a-Si3N4 (4.3 NH2/nm², 4.3 NH/nm²) vs. a-SiO2 (4.1 OH/nm²), initial uptake of Mo(CO)6 with no inhibitor, precursor pressure at the surface 10 Pa by transition-state theory on ωB97M-V//r2SCAN+rVV10 (no better than guessing on published processes) (remark: r2SCAN+rVV10 missed its lab check on sticking probabilities; first steps on ideal surfaces, not a film's selectivity; one patch of a glass that a learned potential made; the slab has a lower form; this approach missed its lab check on selectivity) → log10 of the uptake rate ratio of Si3N4 to SiO2 at 150 °C -4.1, log10 of the uptake rate ratio of Si3N4 to SiO2 at 250 °C -3.3, log10 of the uptake rate ratio of Si3N4 to SiO2 at 350 °C -2.7
tetragonal (P42/nmc) ZrO2 with Lu on 18.8% of the cation sites and compensating vacancies on 4.69% of the O sites, stress-free, one quasi-random Zr26Lu6O61 cell by DFT (PBEsol) (remark: not checked against measurements; nearer to cubic than to tetragonal) → shortest lattice parameter of the pseudocubic cell 5.100 Å, second-longest pseudocubic lattice parameter 5.120 Å, largest of the three pseudocubic cell lengths 5.122 Å
isolated neutral Cu–Br diatomic system, lowest state found, referenced to the free atoms by scalar-relativistic PBE0 (remark: not checked against measurements) → potential energy of interaction with the atoms 0.6 Å apart 897.1 eV, potential energy of interaction with the atoms 0.7 Å apart 524.4 eV, potential energy of interaction with the atoms 0.8 Å apart 294.9 eV, potential energy of interaction with the atoms 0.9 Å apart 169.1 eV, potential energy of interaction with the atoms 1 Å apart 100.3 eV, potential energy of interaction with the atoms 1.1 Å apart 60.88 eV
InGaZnO4 (amorphous, low density, 4.75 g/cm³), O atom (bonded to 1 In, 1 Ga and 1 Zn at 1.81 to 2.09 Å), pristine, quenched model 2 by LAK on r2SCAN geometries (remark: such values missed their lab check; a learned potential made the glass) → C_Q(¹⁷O) 5.25 MHz
gas-phase dissociation AlMe2Ph → AlMe2 + Ph by B2GP-PLYP-D3(BJ)//ωB97X-D3(BJ) (remark: not checked against measurements) → BDE(0 K) 4.06 eV
the reactant complex of the gas-phase protolysis HfI4 + N2H4 → Hf(NH2NH)I3 + HI, singlet by ωB97X-D3(BJ) → d(Hf–I) for the bond broken by the reaction 2.77 Å, Mayer bond order (MBO) of the Hf–I bond cleaved during the reaction 0.95, d(H–N) for the bond broken by the reaction 1.01 Å, Mayer bond order (MBO) of the H–N bond cleaved during the reaction 0.94, Hf–N separation for the bond created by the reaction 2.33 Å, Mayer bond index of the Hf-N bond that the reaction creates 0.82
OOH* → OH* + O* on Ru(0001) by harmonic transition-state theory on RPBE//rev-vdW-DF2 (remark: a bond is so stretched that an adsorbate may be little more than its pieces; the path may not begin at the reactant's pose; no saddle was found on the path) → base-10 logarithm of the forward reaction rate constant in s⁻¹ at 200 °C 12.9, base-10 logarithm of the forward reaction rate constant in s⁻¹ at 300 °C 13.0, base-10 logarithm of the forward reaction rate constant in s⁻¹ at 400 °C 13.1
Hf0.5Zr0.5O2:(Y,Ta) in the polar Pca2₁ phase, on 12.5% and 12.5% of cation sites respectively, zero pressure, single Hf12Zr12Y4Ta4O64 SQS realization, uniform (no nucleation or domain walls) switching via Pbcm with through-plane O displacement past the cations by DFT (PBEsol) (remark: the same calculation in r2SCAN+rVV10 missed its lab check; real films switch at far lower fields) → ideal coercive field from the steepest point of the switching energy profile, forward 16.2 MV/cm, Ec (intrinsic, max. path slope, backward) 17.1 MV/cm